Br⁺ elimination from PHBr⁺ in vacuum to yield PH; ωB97M-V//ωB97X-D3(BJ) (remark: not checked against measurements); energy of dissociation at 0 K 5.61 eV
ClF3 adsorbed on fluorinated β-Ga2O3(010), with 2.9 terminal F and 8.7 bridging F per nm², coverage 0.73 per nm², intact; r2SCAN+rVV10 (remark: the surface is metastable, as it has a lower form); substrate deformation energy E$_{def}$,sub 0.54 eV; ΔE$_{def}$ of the adsorbate 0.59 eV; interaction energy of the deformed adsorbate and surface -2.58 eV; non-local dispersion part of the adsorption energy -0.25 eV; ΔZPE of adsorption 0.04 eV; highest normal-mode wavenumber of the adsorbate in the harmonic approximation 724 cm^-1
zinc-blende AlAs in F-43m, interstitial Ar; DD-RSH-CAM; distance between Ar and its nearest neighbor Al in the 0 charge state 2.58 Å
vacant O site near the boundary between non-crystalline SiO$_2$ and non-crystalline InGaZnO$_4$ (model 2), 6.6 Å into the amorphous InGaZnO4 from interface 1; TASK (remark: one site in one model; the glass itself may hold the carrier; a nearby site is lower; a lower state of another sort isn't counted; a lower structure may be missing; the same calculation in HSE06 missed its lab check); trap energy E$_T$ − E$_V$ for the +2/0 transition, with respect to the a-InGaZnO$_4$ valence band 1.51 eV
reaction 5/4 Mo3Si(s) + SiH4(g) → 3/4 Mo5Si3(s) + 2 H2(g); rev-vdW-DF2 (remark: not checked against measurements); ΔE$_{rxn}$ (electronic) -0.94 eV; Δ$_r$G at 200 °C, p$_i$ = 1 bar for every gas -1.47 eV; Δ$_r$G at 300 °C, p$_i$ = 1 bar for every gas -1.57 eV; Δ$_r$G at 400 °C, p$_i$ = 1 bar for every gas -1.67 eV
bimolecular gas-phase exchange SiHCl$_3$ + Si$_2$H$_6$ → SiH$_2$Cl$_2$ + SiH$_3$SiH$_2$Cl; ωB97X-D3(BJ); activation entropy ΔS‡ at 298 K and 1 bar for the singlet pathway from isolated reactants -149.8 J/(mol K); ΔE$_{ZPE}$ (singlet TS minus separated reactants) 4.4 kJ/mol
gaseous osmium tetroxide (OsO4), Os atom (bonded to 4 O), isolated molecule; r2SCAN ΔSCF on r2SCAN+rVV10 geometries (remark: its lab check passed, but lacked some of these elements; its calibration, in a metal, may not carry over; functionals disagree widely; less sure for a transition metal in a compound); osmium 4f7/2 ionisation energy referred to the vacuum level and calibrated against one measured line 65.15 eV
gaseous TiCp2Me2⁻, doublet, anion of: bis(cyclopentadienyl)dimethyltitanium; ωB97X-D3(BJ); net atomic charge of titanium in the Hirshfeld scheme 0.26 e; least positive Hirshfeld charge on one cyclopentadienyl ligand -0.30 e; most positive Hirshfeld charge on one cyclopentadienyl ligand -0.29 e; Hirshfeld charge on each CH3 ligand -0.34 e; net Hirshfeld spin population at the Ti site 0.84; Hirshfeld spin population on each cyclopentadienyl ligand 0.06